First-principles data

V$_{\mathrm{Cd}}^{0}$ (next to 4 Te) in Cd$_{3}$Hg$_{3}$S$_{2}$Te$_{4}$ [No. 6] (24-atom simulation cell, with respect to the elemental phases) was studied in r²SCAN (remark: doubtful), where its E$_{form}$ equals 2.3 eV.

Within LDA, a neutral Pb vacancy (next to 2 S and 4 Se) in Pb7S3Se4 [C2/m] (28-atom cell, from the pure elements) is found to have an E$_{form}$ of 2.0 eV.

V$_{\mathrm{Cu}}^{0}$ (4-fold site) in La$_{2}$AgCu$_{3}$As$_{4}$ [No. 115] (30-atom simulation cell, with respect to the elemental phases) was studied in r²SCAN (remark: doubtful), where its E$_{form}$ equals -0.3 eV.

Within optPBE-vdW, a neutral Ca interstitial in Ca2Rh3AlSi4 [P-4m2] (30-atom cell, from the pure elements) (remark: doubtful: it includes the strain energy of another functional's geometry) is found to have an E$_{form}$ of 3.6 eV.

Within LDA, V$_{\mathrm{As}}^{0}$ in Sc$_{6}$SiAs$_{2}$Se$_{3}$ [No. 12] (36-atom simulation cell, with respect to the elemental phases) (remark: doubtful: it includes the strain energy of another functional's geometry) is found to have an E$_{form}$ of 3.8 eV.

V$_{\mathrm{Fe}}^{0}$ in Fe$_{3}$As [No. 223] (32-atom host supercell, Fe-rich regime) was studied in r²SCAN, where its E$_{form}$ equals 0.6 eV.

Within r2SCAN+SOC, V$_{\mathrm{C}}^{0}$ in Zr$_{3}$TaC$_{2}$N$_{2}$ [No. 166] (32-atom simulation cell, with respect to the elemental phases) is found to have an E$_{form}$ of 1.4 eV.

Within rev-vdW-DF2, V$_{\mathrm{Ge}}^{0}$ (site 6 of 6) in Sn$_{2}$Ge$_{6}$Se$_{7}$Te [No. 6] (32-atom simulation cell, with respect to the elemental phases) (remark: doubtful: it includes the strain energy of another functional's geometry) is found to have an E$_{form}$ of 1.7 eV.

Within rVV10, a neutral Pt vacancy (next to 3 Se and 3 Te) in Hf2Pt2Se5Te3 [Pm] (24-atom cell, from the pure elements) is found to have an E$_{form}$ of 1.9 eV.

V$_{\mathrm{N}}^{0}$ in Hf$_{3}$C$_{2}$N [No. 164] (54-atom simulation cell, with respect to the elemental phases) was studied in HSE06 (remark: doubtful: it includes the strain energy of another functional's geometry), where its E$_{form}$ equals 3.2 eV.

V$_{\mathrm{Ge}}^{0}$ (site 9 of 9) in Sn$_{6}$Ge$_{9}$Si [No. 8] (32-atom simulation cell, with respect to the elemental phases) was studied in TPSS (remark: doubtful: it includes the strain energy of another functional's geometry), where its E$_{form}$ equals 1.1 eV.

A neutral Sc vacancy in ScSnO2 [R-3m] (28-atom cell, from the pure elements) was studied in r²SCAN, where its E$_{form}$ equals 8.6 eV.

V$_{\mathrm{Fe}}^{0}$ (14-fold site) in Fe$_{8}$Zn [No. 139] (27-atom host supercell, Zn-rich regime) was studied in r²SCAN, where its E$_{form}$ equals 1.7 eV.

Within PBEsol, a neutral Sb-on-Mg antisite in MgCu2SbS4 [I-42m] (32-atom cell, from the pure elements) is found to have an E$_{form}$ of 3.2 eV.

N$_{\mathrm{i}}^{0}$ in Sr$_{5}$Ge$_{2}$Si [No. 140] (32-atom simulation cell, with respect to the elemental phases) was studied in SG4 (remark: doubtful: it includes the strain energy of another functional's geometry), where its E$_{form}$ equals -0.9 eV.

Within PBEsol, Ni$_{\mathrm{i}}^{0}$ in fcc Ni (27-atom simulation cell, with respect to the elemental phases) (remark: doubtful: two programs disagree under PBEsol) is found to have an E$_{form}$ of 5.9 eV.

V$_{\mathrm{Si}}^{0}$ in ZrPtSi [No. 186] (36-atom simulation cell, with respect to the elemental phases) was studied in PET-OMat-S (machine-learned potential), where its E$_{form}$ equals 2.6 eV.

F$_{\mathrm{i}}^{0}$ in RuWO$_{5}$ [No. 51] (28-atom simulation cell, with respect to the elemental phases) was studied in HSE06 (remark: doubtful: it includes the strain energy of another functional's geometry), where its E$_{form}$ equals 0.1 eV.

Within LDA, N$_{\mathrm{i}}^{0}$ in Y$_{3}$Sc$_{5}$N$_{8}$ [No. 8] (32-atom simulation cell, with respect to the elemental phases) (remark: doubtful: it includes the strain energy of another functional's geometry) is found to have an E$_{form}$ of 1.4 eV.

A neutral Co-on-Pt antisite in Fe2CoPtB2 [Fmm2] (36-atom cell, from the pure elements) was studied in HSE06 (remark: doubtful: it includes the strain energy of another functional's geometry), where its E$_{form}$ equals -0.3 eV.

Within HSE06, V$_{\mathrm{P}}^{0}$ (site 2 of 5) in In$_{3}$Al$_{3}$P$_{5}$As [No. 1] (24-atom simulation cell, with respect to the elemental phases) (remark: doubtful: it includes the strain energy of another functional's geometry) is found to have an E$_{form}$ of 3.3 eV.

Ar$_{\mathrm{i}}^{0}$ in SrCu$_{3}$O$_{4}$ [No. 123] (32-atom simulation cell, with respect to the elemental phases) was studied in BEEF-vdW (remark: doubtful: it includes the strain energy of another functional's geometry), where its E$_{form}$ equals 3.1 eV.

Ag$_{\mathrm{Co}}^{0}$ (next to 3 Ag, 8 Co and 1 Cu) in Co$_{6}$AgCu [No. 12] (32-atom simulation cell, with respect to the elemental phases) was studied in PBEsol, where its E$_{form}$ equals 0.5 eV.

Ga$_{\mathrm{Pt}}^{0}$ in Zr$_{2}$PtGa$_{3}$ [No. 194] (36-atom simulation cell, with respect to the elemental phases) was studied in MACE-MPA-0 (machine-learned potential), where its E$_{form}$ equals 1.7 eV.

V$_{\mathrm{Mo}}^{0}$ (site 1 of 4) in MoO$_{3}$ [No. 1] (32-atom host supercell, Mo-rich regime) was studied in mBEEF (remark: doubtful: it includes the strain energy of another functional's geometry), where its E$_{form}$ equals 11.2 eV.

Bi$_{\mathrm{i}}^{0}$ in PbBi$_{2}$Po$_{4}$ [No. 166] (28-atom simulation cell, with respect to the elemental phases) was studied in LDA, where its E$_{form}$ equals 1.8 eV.

V$_{\mathrm{C}}^{0}$ (site 4 of 4) in WMo$_{3}$C$_{2}$ [No. 3] (24-atom simulation cell, with respect to the elemental phases) was studied in LDA (remark: doubtful: it includes the strain energy of another functional's geometry), where its E$_{form}$ equals 1.4 eV.

Within MS-PBEl, Al$_{\mathrm{P}}^{0}$ (site 5 of 6) in In$_{6}$AlP$_{6}$Sb [No. 160] (42-atom simulation cell, with respect to the elemental phases) (remark: doubtful: it includes the strain energy of another functional's geometry) is found to have an E$_{form}$ of 2.6 eV.

A neutral missing O atom (site 10 of 12) in CrW2TeO12 [P1] (32-atom supercell, referenced to the pure elements) was studied in BEEF-vdW (remark: doubtful: it includes the strain energy of another functional's geometry), where its E$_{form}$ equals 1.5 eV.

Neutral antisite vanadium on the Ac sublattice in AcZn$_{2}$VN$_{4}$ [No. 121] (32-atom simulation cell, with respect to the elemental phases) was studied in r2SCAN+rVV10, where its E$_{form}$ equals 3.3 eV.

Cl$_{\mathrm{N}}^{0}$ in Li$_{6}$NCl$_{3}$ [No. 164] (40-atom simulation cell, with respect to the elemental phases) was studied in MACE-MPA-0 (machine-learned potential), where its E$_{form}$ equals -1.2 eV.

V$_{\mathrm{Si}}^{0}$ (3-fold site) in Sr$_{3}$Si$_{5}$ [No. 157] (48-atom host supercell, Si-rich regime) was studied in PBEsol (remark: doubtful), where its E$_{form}$ equals 2.1 eV.